crystal & space group & system & method & remark & result \\
\hline
reaction Ta(N(CH3)2)5* + H* → Ta(N(CH3)2)4* + HN(CH3)2* on Al-terminated Al3Ta(110) & - & - & harmonic transition-state theory on RPBE//rev-vdW-DF2 & the saddle is only one stage's, and another may be higher; DFT didn't follow the whole path & log10 of the backward rate constant in s⁻¹ (300 °C, per site at unit coverages) 1.8 \\
clean Si(001)-2×1 & - & band of the rock of GeH3 bonded to Si (mixed with the motion of the slab's own bonds; 2 modes per cell) at the reacting site after the step GeH4(g) → GeH3* + H* (at the two atoms of one dimer (bare Si and bare Si)), 2.4 nm² cell & DFT-PBEsol & the product may have lower forms & harmonic wavenumber (intensity-weighted mean) 457 cm-1 \\
gas-phase reaction Hf(MeCp)2(CH3)2 + cyclo[OSiH2OSiH2OSiH2] → Hf(OSiH2OSiH2OSiH2CH3)(MeCp)2(CH3) & - & second reactant: a molecular model of a siloxane ring of three Si; surface modeled: silica & transition-state theory with Eckart tunneling on ωB97M-V//ωB97X-D3(BJ) & not checked against measurements & log10 of the rate constant in cm³ molecule⁻¹ s⁻¹ (100 °C, high-pressure limit) -27.4; log10 of the rate constant in cm³ molecule⁻¹ s⁻¹ (200 °C, high-pressure limit) -25.3; log10 of the rate constant in cm³ molecule⁻¹ s⁻¹ (300 °C, high-pressure limit) -23.9; log10 of the rate constant in cm³ molecule⁻¹ s⁻¹ (400 °C, high-pressure limit) -22.9 \\
amorphous indium-zinc oxide (1:1 In:Zn) & - & Zn atom (bonded to 4 O; to 5 O without the defect; 2.03 Å from the defect) at interstitial H (charge -1; as a hydroxyl; nearest metals Zn at 2.0 Å, In at 2.4 Å, In at 2.7 Å, In at 2.7 Å and In at 3.0 Å) & DFT (r2SCAN) & such values missed their lab check; a learned potential made the glass; metals trap two of the electrons, and in HSE06 such forms are almost never as stable as charge +1 & quadrupole coupling C_Q of ⁶⁷Zn 26.3 MHz; field-gradient asymmetry η 0.63 \\
the aqueous cleavage of the Si-N bond of SiH(NH2)2-NHSiH3 (a cluster model of hydrogen-rich nitride or polysilazane) by water & - & 3 further explicit waters, in pure water, associative path & r²SCAN-D4/SMD//B3LYP-D4 & this method missed its lab check; the change with temperature is unreliable; ωB97M-V's Si-N barriers are far below those from measured etch rates & log10 of the Eyring rate per bond in s⁻¹ (80 °C, in pure water) 2.3; log10 of the Eyring rate per bond in s⁻¹ (160 °C, in pure water) 2.8 \\
B2 ScAg & - & - & TASK & not checked against measurements & Fermi surface area summed over both spins 31.5 Å⁻²; mean Fermi velocity 6.60 ×10⁵ m/s; density of states at the Fermi level 0.615 states/(eV atom) \\
amorphous HfO2 with 6.7 OH per nm² & - & reaction [CH3S]* + Hf(NMe2)4 → NMe2* + [CH3S]Hf(NMe2)3 (Hf(NMe2)4 = tetrakis(dimethylamido)hafnium) at a full inhibitor layer of methanethiol (bound by MeSH + OH* → CH3S* + H2O; 3.3 per nm²), less one molecule per cell,, 1.19 nm² cell, gas at 10 Pa & transition-state theory on r²SCAN+rVV10 & not checked against measurements; from a constrained structure, not a true saddle; one patch of a glass that a learned potential made; the products lie above the transition state; with estimated vibrations & log10 of the prefactor of the reaction from the adsorbed state in s⁻¹ (250 °C) 12.2; log10 of the rate constant of the reaction from the adsorbed state in s⁻¹ (250 °C) 6.9 \\
vapor-phase elimination of atomic Cl from AlCl(NH₂) to give Al(NH₂) & - & - & r²SCAN-D4//ωB97X-D3(BJ) & not checked against measurements & bond dissociation energy at 0 K 3.63 eV \\
single Cu adatom on Cu(100) at an I coverage of 0.25 ML & - & - & r²SCAN+rVV10 & the added element's arrangement is assumed & distance to the nearest Cu atom (at the easiest hop's saddle) 2.34 Å; height above the clean surface's outermost atom (at the easiest hop's saddle) -0.19 Å; Bader charge (at the easiest hop's saddle) 0.25 e; magnitude of its Hirshfeld spin moment (at the easiest hop's saddle) 0.00 μB \\
removal of CO from gaseous RuF₂(CO) to leave RuF₂ & - & - & CCSD(T)//ωB97X-D3(BJ) & not checked against measurements & bond dissociation energy at 0 K 0.93 eV \\
HfZrO₄ & Pc & V_O-Hᵢ pair, polar orthorhombic polymorph, (001) planes occupied alternately by hafnium and zirconium, defect of net charge -1 at the oxygen position 2.13 to 2.25 Å from 2 Hf and 2.13 to 2.26 Å from 2 Zr & DFT (r2SCAN) & - & Bader charge of O (one atom 3.6 Å from the defect's centre) -1.33 e; Bader charge of O (one atom 3.7 Å from the defect's centre) -1.34 e; Bader charge of Zr (one atom 3.7 Å from the defect's centre) 2.66 e; Bader charge of O (one atom 4.2 Å from the defect's centre) -1.33 e \\
trimethyl indium adsorbed on the bare (110) facet of In₀.₅Ga₀.₅As & - & non-dissociative adsorption, θ = 0.69 nm⁻² & rev-vdW-DF2//r²SCAN+rVV10 & the same calculation in r2SCAN+rVV10 missed its lab check; partly dissociated, with a bond stretched by over 18%; the alloy is an ordered stand-in & adsorption energy (negative if bound) -1.20 eV \\
pristine (100) facet of TiN & - & recoil ejection of N from the surface, kick 50° from the outward normal at a random open azimuth to the N atom, which has 5 N-Ti bonds to the surface and is outermost, 0.71 nm² cell at 0 K & r²SCAN molecular dynamics & not checked against measurements & outward kinetic energy left to the N once it has escaped (estimated after a recoil of 12.61 eV) 0.42 eV; outward kinetic energy left to the N once it has escaped (estimated after a recoil of 18.69 eV) 3.66 eV \\
CoSi & P2₁3 & random substitution of silicon by phosphorus, 6.2 defects per 100 lattice sites, i.e. 12% of the Si sublattice & r²SCAN on PBEsol geometries & - & density of states at the Fermi level 0.29 states/(eV atom) \\
neutral B atom interacting with a neutral Co atom in vacuum & - & lowest state found, E(AB) − E(A) − E(B) & scalar-relativistic ωB97M-V & not checked against measurements & interaction energy (0.35 Å apart) 770.8 eV; interaction energy (0.4 Å apart) 550.0 eV; interaction energy (0.45 Å apart) 401.9 eV; interaction energy (0.5 Å apart) 295.7 eV; interaction energy (0.6 Å apart) 159.6 eV; interaction energy (0.7 Å apart) 86.16 eV \\
p(2×1)-O/Mo(110) (0.5 ML, threefold hollow) & - & Cl atom (bonded to 3 Mo of the surface) of reacted TaCl5 (split into Cl4Ta (on Mo and O) and Cl (on Mo)), at a coverage of 0.89/nm² & r²SCAN on r²SCAN+rVV10 geometries & other products may be lower & Bader charge of Cl (ground state) -0.53 e; Bader charge of Cl (with the core hole, counting its charge) -0.03 e; adsorbate's gain of Bader electrons with the core hole (which overstates the charge transfer) 0.56 \\